Simulation summary

With Stillinger-Weber (force field), we obtain for Hg1 Se1 Te1 Zn1 [P3m1, trigonal] a second-order elastic constant C44 of 17.20 GPa, a Hill-averaged Poisson ratio of 0.346, a polycrystalline P-wave velocity of 3.309 km/s, a transverse wave speed cT in a polycrystalline solid of 1.607 km/s and an elastic-constant Debye temperature TD of 177.5 K.
Calculations on Ir1 Nb4 [I4/m, tetragonal] with PET-OMat-S (machine-learned potential) yield a second-order elastic constant C44 of 57.72 GPa, a Hill-averaged Poisson ratio of 0.357, a polycrystalline P-wave velocity of 5.173 km/s, a transverse wave speed cT in a polycrystalline solid of 2.440 km/s and an elastic-constant Debye temperature TD of 315.1 K.
With PET-OMat-S (machine-learned potential), we obtain for Ti2PtNiAl2 [P-6m2] a second-order elastic constant C44 of 26.49 GPa, a Hill-averaged Poisson ratio of 0.358, a polycrystalline P-wave velocity of 5.225 km/s, a transverse wave speed cT in a polycrystalline solid of 2.454 km/s and an elastic-constant Debye temperature TD of 335.2 K.
Calculations on Sc2CF2 [P-3m1] with PET-MAD-S 1.6 (machine-learned potential) yield a second-order elastic constant C44 of 36.06 GPa, a Hill-averaged Poisson ratio of 0.171, a polycrystalline P-wave velocity of 5.706 km/s, a transverse wave speed cT in a polycrystalline solid of 3.593 km/s and an elastic-constant Debye temperature TD of 503.1 K.
Calculations on Mg4IrPdGe2 [P-6m2] with MACE-MPA-0 (machine-learned potential) yield a second-order elastic constant C44 of 44.48 GPa, a Hill-averaged Poisson ratio of 0.282, a polycrystalline P-wave velocity of 4.792 km/s, a transverse wave speed cT in a polycrystalline solid of 2.639 km/s and an elastic-constant Debye temperature TD of 335.2 K.
Calculations on Pt3 Ta1 Zn2 [P4/mmm, tetragonal] with PET-OMat-S (machine-learned potential) yield a second-order elastic constant C44 of 89.63 GPa, a Hill-averaged Poisson ratio of 0.331, a polycrystalline P-wave velocity of 4.101 km/s, a transverse wave speed cT in a polycrystalline solid of 2.062 km/s and an elastic-constant Debye temperature TD of 277.5 K.
With PET-OMat-S (machine-learned potential), we obtain for Bi2 In1 S4 Tl1 [R-3m, rhombohedral] (1/1 superlattice) a second-order elastic constant C44 of 23.89 GPa, a Hill-averaged Poisson ratio of 0.312, a polycrystalline P-wave velocity of 3.222 km/s, a transverse wave speed cT in a polycrystalline solid of 1.685 km/s and an elastic-constant Debye temperature TD of 186.6 K.
With GFN1-xTB (tight binding), we obtain for In3Al2P5 [I-4m2] a second-order elastic constant C44 of 35.92 GPa, a Hill-averaged Poisson ratio of 0.323, a Vickers hardness predicted by an empirical model of 4.229 GPa, a polycrystalline P-wave velocity of 5.334 km/s, a transverse wave speed cT in a polycrystalline solid of 2.726 km/s and an elastic-constant Debye temperature TD of 313.6 K.
With HSE06, we obtain for Ga1 Ir1 Ru1 V1 [F-43m, cubic] a second-order elastic constant C44 of 161.1 GPa, a largest atomic spin magnetic moment of 1.208 Bohr magnetons, a Hill-averaged Poisson ratio of 0.270, a polycrystalline P-wave velocity of 6.058 km/s, a transverse wave speed cT in a polycrystalline solid of 3.399 km/s and an elastic-constant Debye temperature TD of 473.2 K.
With MACE-MPA-0 (machine-learned potential), we obtain for NaLaScNbO6 [R3] a second-order elastic constant C44 of 35.61 GPa, a highest Gamma-point phonon wavenumber of the calculated cell of 678.1 cm⁻¹, a Hill-averaged Poisson ratio of 0.289, a polycrystalline P-wave velocity of 5.532 km/s, a transverse wave speed cT in a polycrystalline solid of 3.015 km/s and an elastic-constant Debye temperature TD of 414.6 K.
With PET-OMAD-S (machine-learned potential), we obtain for Br6 Ga1 Rb1 Zn1 [P312, trigonal] a second-order elastic constant C44 of 5.95 GPa, a Hill-averaged Poisson ratio of 0.321, a polycrystalline P-wave velocity of 2.540 km/s, a transverse wave speed cT in a polycrystalline solid of 1.305 km/s and an elastic-constant Debye temperature TD of 136.2 K.
With MACE-MPA-0 (machine-learned potential), we obtain for Co1 Ru3 Sn8 [P422, tetragonal] a second-order elastic constant C44 of 35.56 GPa, a Hill-averaged Poisson ratio of 0.310, a polycrystalline P-wave velocity of 4.453 km/s, a transverse wave speed cT in a polycrystalline solid of 2.335 km/s and an elastic-constant Debye temperature TD of 288.6 K.
Calculations on Ga5 Pt1 Zr1 [P4/mmm, tetragonal] with PET-OMat-S (machine-learned potential) yield a second-order elastic constant C44 of 31.16 GPa, a Hill-averaged Poisson ratio of 0.353, a polycrystalline P-wave velocity of 4.186 km/s, a transverse wave speed cT in a polycrystalline solid of 1.995 km/s and an elastic-constant Debye temperature TD of 255.5 K.
Calculations on CaCu2GaSi [I4mm] with PET-OMat-S (machine-learned potential) yield a second-order elastic constant C44 of 32.09 GPa, a Hill-averaged Poisson ratio of 0.314, a polycrystalline P-wave velocity of 4.867 km/s, a transverse wave speed cT in a polycrystalline solid of 2.532 km/s and an elastic-constant Debye temperature TD of 326.8 K.
With MACE-MPA-0 (machine-learned potential), we obtain for WRh4 [I4/mmm] a second-order elastic constant C44 of 172.2 GPa, a Hill-averaged Poisson ratio of 0.276, a polycrystalline P-wave velocity of 5.834 km/s, a transverse wave speed cT in a polycrystalline solid of 3.248 km/s and an elastic-constant Debye temperature TD of 441.2 K.
Calculations on HfNbZnIn [P4mm] with PET-OMAD-S (machine-learned potential) yield a second-order elastic constant C44 of 85.86 GPa, a Hill-averaged Poisson ratio of 0.319, a polycrystalline P-wave velocity of 4.275 km/s, a transverse wave speed cT in a polycrystalline solid of 2.203 km/s and an elastic-constant Debye temperature TD of 279.5 K.
With GFN1-xTB (tight binding), we obtain for Si5 Sn1 [I-4m2, tetragonal] a second-order elastic constant C44 of 42.39 GPa, a Hill-averaged Poisson ratio of 0.302, a Vickers hardness predicted by an empirical model of 5.594 GPa, a polycrystalline P-wave velocity of 6.527 km/s, a transverse wave speed cT in a polycrystalline solid of 3.476 km/s and an elastic-constant Debye temperature TD of 404.3 K.
With PET-OMAD-S (machine-learned potential), we obtain for Mg1 Mo1 N2 [P63/mmc, hexagonal] (at a pressure of 3 GPa) a second-order elastic constant C44 of 189.3 GPa, a Hill-averaged Poisson ratio of 0.192, a polycrystalline P-wave velocity of 9.118 km/s, a transverse wave speed cT in a polycrystalline solid of 5.630 km/s and an elastic-constant Debye temperature TD of 874.3 K.
Calculations on Mg1 Na1 Sb1 [F-43m, cubic] with PBEsol yield a second-order elastic constant C44 of 20.77 GPa, a Hill-averaged Poisson ratio of 0.244, a polycrystalline P-wave velocity of 4.271 km/s, a transverse wave speed cT in a polycrystalline solid of 2.485 km/s and an elastic-constant Debye temperature TD of 271.6 K.
Calculations on Ga1 Ir1 Mg1 Ru1 [F-43m, cubic] with PBEsol yield a second-order elastic constant C44 of 118.4 GPa, a Drude plasma energy ħω_p averaged over directions of 6.846 eV, a mean ρ0 × λ over crystal directions of 6.137 10⁻¹⁶ Ω m², a Hill-averaged Poisson ratio of 0.306, a polycrystalline P-wave velocity of 5.170 km/s and a transverse wave speed cT in a polycrystalline solid of 2.733 km/s.
With PBEsol, we obtain for Al1 Ir1 Li1 Zr1 [F-43m, cubic] a second-order elastic constant C44 of 83.21 GPa, a Hill-averaged Poisson ratio of 0.302, a polycrystalline P-wave velocity of 5.241 km/s, a transverse wave speed cT in a polycrystalline solid of 2.792 km/s and an elastic-constant Debye temperature TD of 373.6 K.
With PET-MAD-S 1.6 (machine-learned potential), we obtain for Ag2 I4 Zn1 [P-42m, tetragonal] a second-order elastic constant C44 of 10.59 GPa, a Hill-averaged Poisson ratio of 0.337, a polycrystalline P-wave velocity of 2.240 km/s, a transverse wave speed cT in a polycrystalline solid of 1.110 km/s and an elastic-constant Debye temperature TD of 111.9 K.
Calculations on Al2 Ga2 In3 Sb7 [I-4m2, tetragonal] with PET-MAD-S 1.6+D3(BJ) (machine-learned potential) yield a second-order elastic constant C44 of 31.80 GPa, a Hill-averaged Poisson ratio of 0.285, a Vickers hardness predicted by an empirical model of 3.620 GPa, a polycrystalline P-wave velocity of 3.881 km/s, a transverse wave speed cT in a polycrystalline solid of 2.126 km/s and an elastic-constant Debye temperature TD of 224.4 K.
With PET-MAD-S 1.6 (machine-learned potential), we obtain for SnGe3Si6 [I-4m2] a second-order elastic constant C44 of 55.01 GPa, a Hill-averaged Poisson ratio of 0.256, a Vickers hardness predicted by an empirical model of 6.693 GPa, a polycrystalline P-wave velocity of 5.980 km/s, a transverse wave speed cT in a polycrystalline solid of 3.425 km/s and an elastic-constant Debye temperature TD of 403.1 K.
Calculations on Al1 Au3 Pd4 [I4/mmm, tetragonal] with PET-OMat-S (machine-learned potential) yield a second-order elastic constant C44 of 67.77 GPa, a Hill-averaged Poisson ratio of 0.386, a polycrystalline P-wave velocity of 3.849 km/s, a transverse wave speed cT in a polycrystalline solid of 1.660 km/s and an elastic-constant Debye temperature TD of 221.3 K.
Calculations on NaLiBe2P2 [P-3m1] with PET-OMAD-S (machine-learned potential) yield a second-order elastic constant C44 of 23.99 GPa, a Hill-averaged Poisson ratio of 0.199, a polycrystalline P-wave velocity of 7.255 km/s, a transverse wave speed cT in a polycrystalline solid of 4.447 km/s and an elastic-constant Debye temperature TD of 590.1 K.
Calculations on In2Al2PSb3 [P3m1] with PBEsol yield a second-order elastic constant C44 of 20.48 GPa, a Hill-averaged Poisson ratio of 0.292, a Vickers hardness predicted by an empirical model of 3.816 GPa, a polycrystalline P-wave velocity of 4.239 km/s, a transverse wave speed cT in a polycrystalline solid of 2.295 km/s and an elastic-constant Debye temperature TD of 247.0 K.
With PET-MAD-S 1.6 (machine-learned potential), we obtain for Rb4 S1 Se1 [P4/mmm, tetragonal] a second-order elastic constant C44 of 5.96 GPa, a Hill-averaged Poisson ratio of 0.305, a polycrystalline P-wave velocity of 2.901 km/s, a transverse wave speed cT in a polycrystalline solid of 1.536 km/s and an elastic-constant Debye temperature TD of 148.2 K.
With PET-OMat-S+D3(BJ) (machine-learned potential), we obtain for Be1 S3 Zn2 [R3m, rhombohedral] a second-order elastic constant C44 of 33.33 GPa, a Hill-averaged Poisson ratio of 0.292, a polycrystalline P-wave velocity of 5.992 km/s, a transverse wave speed cT in a polycrystalline solid of 3.245 km/s and an elastic-constant Debye temperature TD of 414.5 K.
Calculations on Na2MgSnSe4 [I-4] with PBEsol yield a second-order elastic constant C44 of 11.12 GPa.
With PET-OMat-S (machine-learned potential), we obtain for Ca1 Ga2 Pd1 Zn1 [I-4m2, tetragonal] a second-order elastic constant C44 of 10.90 GPa, a Hill-averaged Poisson ratio of 0.402, a polycrystalline P-wave velocity of 3.751 km/s, a transverse wave speed cT in a polycrystalline solid of 1.519 km/s and an elastic-constant Debye temperature TD of 190.0 K.
With PET-OMat-S (machine-learned potential), we obtain for Ga3 Mg2 Ru1 [R-3m, rhombohedral] a second-order elastic constant C44 of 59.95 GPa, a Hill-averaged Poisson ratio of 0.271, a polycrystalline P-wave velocity of 5.249 km/s, a transverse wave speed cT in a polycrystalline solid of 2.942 km/s and an elastic-constant Debye temperature TD of 379.2 K.